Computed values

Within r2SCAN+rVV10, the band of the bend of OH bonded to two Zn (mixed with the bend of OH bonded to Ga; bend of OH bonded to Al and Zn; the higher in wavenumber of 2 such; one mode per cell) at the reacting site after the step O-AlCl2* + H2O → O-AlCl(OH)* + HCl (earlier: AlCl3 monomer binds at O-H and loses Cl as HCl) on amorphous InGaZnO<sub>4</sub> with 6.9 OH/nm² (1.2 nm² cell) (remark: one small patch, and a learned potential made the glass; noisy force constants; the product may have lower forms) is found to have a share of the named motion in the band of 51 %.